Simulation summary

Q: What does r2SCAN+rVV10//rev-vdW-DF2 give for the CH2OH* → CH2* + OH* step on the Al-terminated (110) facet of γ-TiAl (remark: the same calculation in rev-vdW-DF2 missed its lab check; the slab's lower magnetic state isn't used)?
A: The activation energy (E_a) relative to the adsorbed reactant state is 0.46 eV.

Task: estimate the optB88-vdW//rev-vdW-DF2 result for the formation of surface-bound ethylcyclopentadienyl and SiCl2 from adsorbed cyclo[C(CH2CH3)(SiCl2)CHCHCHCH] on the Si termination of NiSi2(111) (remark: the same calculation in rev-vdW-DF2 missed its lab check).
Answer: activation energy (E_a) relative to the adsorbed reactant state 1.44 eV

Q: What does RPBE//rev-vdW-DF2 give for the reaction HCOOH* → HCO* + OH* on Ru(0001) precovered with 1.9 (Cp) per nm² (1.59 nm² cell) (remark: a reactant or product has no intact minimum)?
A: The activation energy (E_a) relative to the adsorbed reactant state is 0.41 eV.

Task: estimate the rev-vdW-DF2 result for CH3NH2* → CH2NH2* + H* on Al/Sc-terminated Al3Sc(111) (remark: this method missed its lab check).
Answer: activation energy (E_a) relative to the adsorbed reactant state 1.38 eV and E_TS − E(gas-phase reactant) 0.22 eV